Computed values

With rVV10, we obtain for NbVSe4 [C2/m] an average distance from Nb to its 6 nearest neighbors of 2.620 Å and an average distance from V to its 6 nearest neighbors of 2.560 Å.